intermetallic TaW6 (Fmmm, no. 69), (0 1 0) surface, 6.7 Å film
functional: EAM (force field)
surface energy: 2.47 J/m²

wurtzite InN, (11-20) surface, 3.5 Å film
functional: PBE+D4
remark: doubtful: it includes the strain energy of another functional's geometry
surface energy: 1.41 J/m²

intermetallic CoPd (P-3m1, no. 164), (10-10) surface, 6.8 Å film
functional: PET-OMat-S (machine-learned potential)
surface energy: 1.55 J/m²

intermetallic AuCu2Sn (Cmcm, no. 63), (0 0 1) surface, 8.8 Å film
functional: PBE+D3(BJ)
remark: doubtful: it includes the strain energy of another functional's geometry
surface energy: 1.53 J/m²

magnesium zinc oxide MgZnO2 (Pmn2_1, no. 31), (1 0 0) surface, 4.9 Å film
functional: PET-MAD-S 1.6 (machine-learned potential)
surface energy: 1.38 J/m²

tantalum niobium nitride TaNbN2 (Imm2, no. 44), (1 0 0) surface, 7.3 Å film
functional: GGA-PBEsol
surface energy: 3.31 J/m²

hcp Ni (P6_3/mmc, no. 194), (10-10) surface, 4.3 Å film
functional: GGA-PBE
surface energy: 1.95 J/m²
experiment: Ni (Fm-3m): mean surface energy 2.28 J/m² (crystal-vapor)

cubic Ag2O (Pn-3m), (111) surface, 11.1 Å film
functional: LDA
remark: doubtful: it includes the strain energy of another functional's geometry
surface energy: 0.76 J/m²

CdHgS2 (R3m), (11-20) surface, 8.4 Å film
functional: GGA-PBE
surface energy: 0.25 J/m²

Mg3Sn (P63/mmc), (0001) surface, 12.9 Å film
functional: LDA
remark: doubtful: it includes the strain energy of another functional's geometry
surface energy: 0.59 J/m²

zinc-blende HgS, (1 1 0) surface, 10.4 Å film
functional: r²SCAN
surface energy: 0.24 J/m²

C40 CrSi2, (0001) surface, 4.2 Å film
functional: r²SCAN
remark: doubtful
surface energy: 2.06 J/m²

B3 AlAs, (1 1 0) surface, 6.0 Å film
functional: GGA-PBEsol
surface energy: 0.86 J/m²

L12 Ag3In, (1 1 1) surface, 9.6 Å film
functional: GGA-PBEsol
surface energy: 0.84 J/m²

intermetallic Ag3Al4 (R3m, no. 160), (11-20) surface, 5.8 Å film
functional: MACE-MPA-0 (machine-learned potential)
surface energy: 0.80 J/m²

Pt2GeSi (Pmma), (100) surface, 9.8 Å film
functional: r²SCAN
surface energy: 0.63 J/m²